Simulation summary

formula	system	theory	remark	result
polar orthorhombic (Pca21) HfO2 with Ti on 6.25% of the cation sites	(111) film at -3% biaxial strain, one quasi-random Hf30Ti2O64 cell, single domain, axis 1 the long one and 3 along the polarization as counted from fluorite	r2SCAN+rVV10	-	clamped-ion piezoelectric stress constant e33 0.64 C/m2; internal-strain term of e33 -2.69 C/m2; elastic constant C33 without internal-strain relaxation 488 GPa
wurtzite AlN with Ca on 8.33% of the cation sites and Ti on 8.33% of the cation sites	(0001) film at 0% biaxial strain, one quasi-random Al40Ca4Ti4N48 cell, single domain	r2SCAN+rVV10	-	clamped-ion piezoelectric stress constant e33 -0.50 C/m2; internal-strain term of e33 2.17 C/m2; elastic constant C33 without internal-strain relaxation 421 GPa
Al-doped wurtzite Ga₀.₇₅Sc₀.₂₅N with Al on 16.7% of cation sites	stress-free, one quasi-random Ga28Sc12Al8N48 cell, single domain	r2SCAN+rVV10	-	clamped-ion piezoelectric stress constant e33 -0.81 C/m2; internal-strain term of e33 2.48 C/m2; elastic constant C33 without internal-strain relaxation 385 GPa
vacancy-compensated, anion-doped Pca2₁ ZrO₂ with N on 3.12% of anion sites and 1.56% of O sites empty	(111) film at +2% biaxial strain, Zr32O61N2 cell, single domain, axis 1 the long one and 3 along the polarization as counted from fluorite	r2SCAN+rVV10	-	clamped-ion piezoelectric stress constant e33 0.61 C/m2; internal-strain term of e33 -1.80 C/m2; elastic constant C33 without internal-strain relaxation 412 GPa
wurtzite AlN with La on 8.33% of the cation sites, with the dopants filling whole columns along c	stress-free, Al44La4N48 cell, single domain	r2SCAN+rVV10	-	clamped-ion piezoelectric stress constant e33 -0.54 C/m2; internal-strain term of e33 1.57 C/m2; elastic constant C33 without internal-strain relaxation 461 GPa
polar orthorhombic (Pca21) ZrO2 with La on 6.25% of the cation sites, compensating vacancies on 1.56% of the O sites and uncompensated vacancies on 3.12% of the O sites	stress-free, one quasi-random Zr30La2O61 cell, single domain, axis 1 the long one and 3 along the polarization as counted from fluorite	r2SCAN+rVV10	the gap is narrow, which makes responses unsure	clamped-ion piezoelectric stress constant e33 0.58 C/m2; internal-strain term of e33 -2.45 C/m2; elastic constant C33 without internal-strain relaxation 393 GPa
Pca2₁ HfO₂ with 6.25% Ce on the cation sites	stress-free, one quasi-random Hf30Ce2O64 cell, single domain, axis 1 the long one and 3 along the polarization as counted from fluorite	r2SCAN+rVV10	-	clamped-ion piezoelectric stress constant e33 0.63 C/m2; internal-strain term of e33 -2.12 C/m2; elastic constant C33 without internal-strain relaxation 445 GPa
Pca2₁ ZrO₂ with 6.25% Ti on the cation sites	(001) film at -3% biaxial strain, one quasi-random Zr30Ti2O64 cell, single domain, axis 1 the long one and 3 along the polarization as counted from fluorite	r2SCAN+rVV10	functionals disagree widely	clamped-ion piezoelectric stress constant e33 0.71 C/m2; internal-strain term of e33 -1.24 C/m2
yttrium-doped wurtzite AlN, 16.7% of cation sites, column-ordered along the c direction	stress-free, Al40Y8N48 cell, single domain	r2SCAN+rVV10	-	clamped-ion piezoelectric stress constant e33 -0.46 C/m2; internal-strain term of e33 2.15 C/m2; elastic constant C33 without internal-strain relaxation 422 GPa
wurtzite GaN with Lu on 16.7% of the cation sites	(0001) film at -2% biaxial strain, one quasi-random Ga40Lu8N48 cell, single domain	r2SCAN+rVV10	-	clamped-ion piezoelectric stress constant e33 -0.95 C/m2; internal-strain term of e33 1.75 C/m2; elastic constant C33 without internal-strain relaxation 428 GPa
wurtzite AlN alloyed with Mg and Ta at 16.7% and 8.33% of the cation sites, respectively	stress-free, one quasi-random Al36Mg8Ta4N48 cell, single domain	r2SCAN+rVV10	-	clamped-ion piezoelectric stress constant e33 -0.45 C/m2; internal-strain term of e33 2.27 C/m2; elastic constant C33 without internal-strain relaxation 426 GPa
cation-substituted wurtzite AlN with 12.5 Mg and 12.5 Hf atoms per 100 cation sites and the dopants filling neighboring c-plane layers one at a time	stress-free, Al36Mg6Hf6N48 cell, single domain	r2SCAN+rVV10	-	clamped-ion piezoelectric stress constant e33 -0.54 C/m2; internal-strain term of e33 1.85 C/m2; elastic constant C33 without internal-strain relaxation 420 GPa
polar orthorhombic (Pca21) Hf0.5Zr0.5O2 with Gd on 6.25% of the cation sites and compensating vacancies on 1.56% of the O sites	(111) film at -2% biaxial strain, one quasi-random Hf15Zr15Gd2O63 cell, single domain, axis 1 the long one and 3 along the polarization as counted from fluorite	r2SCAN+rVV10	-	clamped-ion piezoelectric stress constant e33 0.61 C/m2; internal-strain term of e33 -2.53 C/m2; elastic constant C33 without internal-strain relaxation 451 GPa
Ga-doped wurtzite Al₀.₆₇Sc₀.₃₃N with Ga on 8.33% of cation sites	(0001) film at -3% biaxial strain, one quasi-random Al28Sc16Ga4N48 cell, single domain	r2SCAN+rVV10	-	clamped-ion piezoelectric stress constant e33 -0.76 C/m2; internal-strain term of e33 2.18 C/m2; elastic constant C33 without internal-strain relaxation 410 GPa
wurtzite-type ZnO with magnesium on 25% of the cation sites, segregated to every second (0001) plane	stress-free, Zn36Mg12O48 cell, single domain	r2SCAN+rVV10	-	clamped-ion piezoelectric stress constant e33 -0.53 C/m2; internal-strain term of e33 1.94 C/m2; elastic constant C33 without internal-strain relaxation 298 GPa
Pca2₁ ZrO₂ with 6.25% Ce on the cation sites	(111) film at -2% biaxial strain, one quasi-random Zr30Ce2O64 cell, single domain, axis 1 the long one and 3 along the polarization as counted from fluorite	r2SCAN+rVV10	-	clamped-ion piezoelectric stress constant e33 0.67 C/m2; internal-strain term of e33 -2.97 C/m2; elastic constant C33 without internal-strain relaxation 438 GPa